| Crystal | Symmetry | Functional | Result |
|---|---|---|---|
| MoGeAs | C2/m | r2SCAN | imaginary part of the interband dielectric function at 0.5 eV 22; imaginary part of the interband dielectric function at 0.75 eV 18; imaginary part of the interband dielectric function at 1 eV 15; imaginary part of the interband dielectric function at 1.25 eV 18; imaginary part of the interband dielectric function at 1.5 eV 17; imaginary part of the interband dielectric function at 2 eV 15 |
| Y₂Mg₃Ga₄ | Cmce | r2SCAN | ε′(633 nm) -6.5; imaginary part of the dielectric function at 633 nm 26 |
| InCl₄ | C2/m | r2SCAN+rVV10 | electric field gradient Vzz at In 0.77 ×10²¹ V/m²; electric field gradient asymmetry η at the indium nucleus 0.39; absolute value of the nuclear quadrupole coupling constant of indium 14.4 MHz; In NQR frequency ν_NQR (highest line) 2.38 MHz |
| K₃In₂As₃ | Cmce | HSE06 | calculated band-gap energy 1.43 eV |